Computed values

crystal; space group; system; method; remark; surface energy σ [J m⁻²]
(103) tetragonal IrO6Sr2V surface; I4/m, tetragonal; -; r²SCAN+U; may be polar; 1.24
(0001) rhombohedral Os2Re3Sc2Zr surface; R-3m, rhombohedral; -; r²SCAN; -; 2.62
MoB; Pnma; (102) surface; r²SCAN; -; 2.74
(112) tetragonal Pd2RuZr2 surface; I4/mmm, tetragonal; -; r²SCAN; -; 1.87
WNiPt; P21/m; (010) surface, no spin; r²SCAN; -; 2.26
AgCuGaAlS4; I-4; (211) surface; r²SCAN+rVV10; -; 0.80
(0001) hexagonal B2CdO4 surface; P63, hexagonal; -; r²SCAN; -; 1.16
(010) monoclinic As3CsIr2Ru surface; C2/m, monoclinic; -; r²SCAN; -; 0.23
(010) monoclinic MgMoNaO6Y surface; Pc, monoclinic; -; r²SCAN; -; 1.09
(100) orthorhombic CuN3Si2 surface; Cmc21, orthorhombic; -; r²SCAN+rVV10; perhaps lowered by a distortion; 1.82
(210) orthorhombic BeSiTi surface; Pnma, orthorhombic; -; r²SCAN; -; 2.00
(01-1) triclinic BeF2 surface; P-1, triclinic; -; r²SCAN+rVV10; -; 0.53
Ti10O19; P-1; (011) surface; r²SCAN; -; 1.13
(001) tetragonal Ca2KOs6Si6Y2 surface; I4/mmm, tetragonal; -; r²SCAN; -; 0.20
(21-31) hexagonal PdXe35 surface; P-6m2, hexagonal; -; r²SCAN+rVV10; perhaps lowered by a distortion; 0.04
(0001) rhombohedral Ba2P surface; R-3m, rhombohedral; -; r²SCAN; -; 0.23
(001) monoclinic Bi2O7Sn2 surface; Cc, monoclinic; -; r²SCAN; may be polar; 1.16
(0001) hexagonal NaSe2Ta surface; P63/mmc, hexagonal; -; r²SCAN; -; 0.63
PtSbI; P-1; (1-11) surface; r²SCAN+rVV10; -; 0.39
(0001) hexagonal CsSb3Sn2Ti3 surface; P6/mmm, hexagonal; -; r²SCAN+rVV10; -; 0.28
(11-23) rhombohedral BiO3Y surface; R3c, rhombohedral; -; r²SCAN; perhaps lowered by a distortion; 0.94
(10-10) hexagonal N16WZr15 surface; P-6m2, hexagonal; -; r²SCAN; -; 2.10
(001) tetragonal B2Pt5Sr2 surface; P4/mmm, tetragonal; -; DFT-LDA; -; 1.03
(210) monoclinic Hf2Si3V2 surface; P21/c, monoclinic; -; r²SCAN; -; 2.38